Computed values

| Formula | Symmetry | Theory | Remark | net spin moment [μB per atom] |
|---|---|---|---|---|
| trigonal lead zinc oxide (PbZnO2) | P-3m1 | DFT (r2SCAN) | - | 0.00 |
| Ba3Sr2Sc4NbO13 | P4/mmm | DFT (r2SCAN) | the magnetic order is undecided | 0.04 |
| hexagonal zirconium bismuth sulfide (Zr5Bi3S) | P63/mcm | r2SCAN+rVV10 | - | 0.00 |
| tetragonal scandium hafnium silicide (ScHfSi) | P4/nmm | DFT (r2SCAN) | - | 0.00 |
| Ti5BSb3 | P63/mcm | DFT (r2SCAN) | - | 0.00 |
| monoclinic bismuth molybdenum oxide (BiMo2O7) | P2/c | DFT (r2SCAN) | - | 0.00 |
| orthorhombic GaMgLaCaO5 | P212121 | hybrid DFT (HSE06) | - | 0.00 |
| trigonal Cr3H3SiCO6 | P-3 | r2SCAN+U+rVV10 | - | 0.00 |
| cubic ordered Ba0.75Sr0.25O | Pm-3m | DFT (r2SCAN) | - | 0.00 |
| tetragonal magnesium bismuth telluride (Mg5Bi2Te2) | P-4m2 | r2SCAN+rVV10 | - | 0.00 |
| Ni3InN | Pm-3m | r2SCAN+rVV10 | - | 0.00 |
| α-Al2BaGe2 | - | DFT (r2SCAN) | - | 0.00 |